DFT results

DFT-HSE06 gives Ti2MoGa2 (space group #127) a calculated band gap of 0.00 eV. DFT (LDA) predicts that a slab cut parallel to the (001) plane of NiHfAs2 (thickness ≈ 13 Å, indices referred to the ordered cell, Sb substituted for the outermost As) has a calculated band gap of 0.00 eV. r²SCAN-L predicts that Ir8Mg5CdSi2 (space group Amm2) has a calculated band gap of 0.00 eV. HISS predicts that a PdNiCu2(10-10) slab (space group #166) (5.2 Å slab) has a calculated band gap of 0.00 eV. evGW@r²SCAN predicts that Bi2Si2O7 (space group #12) has a calculated band gap of 4.34 eV. DFT (LDA) predicts that C40 TaGe2 (space group P6422) has a calculated band gap of 0.00 eV. As measured, it has a band gap of 0 eV (C40, a metal, no gap). DFT-PBEsol gives La3ZnCd2Ga9 (space group #22) (remark: doubtful: it relaxed to a cell whose proportions differ from the given one's by over 8%) a calculated band gap of 0.00 eV. DFT-HSE06 gives the (10-10) surface of Ca3PtAl3Sn2 (space group P-62m) (6.3 Å film) a calculated band gap of 0.00 eV. DFT-HSE06 predicts that a Sr3YZn4(110) slab (space group #123) (13.2 Å slab) has a calculated band gap of 0.00 eV. DFT-PBEsol predicts that Pd5NiGeSi2 (space group #38) has a calculated band gap of 0.00 eV. DFT-HSE06 predicts that a slab cut parallel to the (101) plane of Ca3La4 (film thickness ~11 Å, {771}-oriented with respect to the parent cubic axes, Sr in place of the outermost Ca) has a calculated band gap of 0.00 eV. DFT-HSE06 gives a cesium hexachlorostannate(10-10) slab (space group #164) (12.5 Å slab) a calculated band gap of 4.24 eV. As measured, bulk Cs2SnCl6 (vacancy-ordered double perovskite, Fm-3m) has a band gap of 3.9 eV. r²SCAN+SOC gives CZTS (space group #26) (remark: doubtful: the gap is so narrow that the bands may be crossed or inverted) a calculated band gap of 0.08 eV. AM05 predicts that a scheelite-type yttrium orthovanadate(101) slab (4.6 Å slab) has a calculated band gap of 3.49 eV. When bulk YVO4 (I41/amd) is measured, the band gap is 3.7 eV (phosphor host, Eu activated). DFT-r2SCAN predicts that an Ag3Te(0001) slab (space group #194) (9.5 Å slab) has a calculated band gap of 0.00 eV. DFT-r2SCAN predicts that an YPd7Si2(100) slab (space group #139) (4.0 Å slab) has a calculated band gap of 0.00 eV. DFT-HSE06 gives EuI2 (space group Pnma) a calculated band gap of 3.12 eV. DFT-HSE06 predicts that a LuAuIn(10-10) slab (space group #189) (20.0 Å slab) has a calculated band gap of 0.00 eV. r²SCAN+D3(BJ) gives a sheet of HfSeH2 (space group R-3m) (3 layers) a calculated band gap of 1.01 eV. HISS predicts that a Pt3Ag2(110) slab (space group #139) (7.8 Å slab) has a calculated band gap of 0.00 eV. DFT-HSE06 predicts that a Pb7S2Se2Te3(100) slab (space group #2) (8.9 Å slab) has a calculated band gap of 0.96 eV. DFT-r2SCAN predicts that the (001) surface of Li2O (space group P42/mnm) (9.2 Å film) has a calculated band gap of 3.59 eV. In experiments on bulk Li2O (Fm-3m), the band gap is 8.0 eV (single crystal). DFT-HSE06 gives Hf2WAlGa2 (space group #12) a calculated band gap of 0.00 eV. DFT-PBEsol gives the (100) surface of Lu4Hf3O12 (space group P-1) (12.0 Å film) a calculated band gap of 3.62 eV.